Simulation summary

Crystal, Space group, System, Functional, Remark, Result
N-doped Σ3 (112)[1-10] symmetric tilt grain boundary in bcc Mo, -, areal solute density 1/0.73 nm⁻², RPBE, only its sign in r2SCAN was checked against measurements, Rice-Wang change in the work of separation per solute atom (negative if embrittling) (solute left where the cleavage finds it) -0.55 eV
InAs (indium arsenide), F-43m, "N replacing As at the coherent twin interface with (111) twin plane, rotational twin, charge state 0", r2SCAN, -, Bader charge of N (on the site nearest the fault plane) -1.44 e; distance from N to its nearest atom (on the site nearest the fault plane) 2.259 Å; Bader charge of N (far from the fault) -1.44 e; distance from N to its nearest atom (far from the fault) 2.259 Å; relaxation volume (far from the fault) -33.5 Å³
"Cd:HfO2 in the antipolar Pbca phase, 9.38 cation% Cd, with compensating V_O on 4.69% of O sites", -, "fully relaxed, single Hf29Cd3O61 SQS", r2SCAN+rVV10, not checked against measurements, shortest edge of the pseudocubic cell 5.023 Å; middle edge of the pseudocubic cell 5.097 Å; longest edge of the pseudocubic cell 5.181 Å
hydroxylated monoclinic ZrO2(-111) with 4.5 bridging OH nm⁻², -, "reaction O-H* + HfI4 → O-HfI3* + HI, at a gas pressure of 10 Pa, in a 1.33 nm² simulation cell", transition-state theory on HSE06-D3(BJ)//r2SCAN+rVV10, r2SCAN+rVV10 missed its lab check on sticking probabilities; a lower path may exist; includes a rearrangement of the surface; other bonds change too, "log10 of the net rate per site in s⁻¹, ignoring competing reactions (150 °C) -6.1; log10 of the net rate per site in s⁻¹, ignoring competing reactions (250 °C) -1.9; log10 of the net rate per site in s⁻¹, ignoring competing reactions (350 °C) 0.8; log10 of the net rate per site in s⁻¹, ignoring competing reactions (450 °C) 2.8"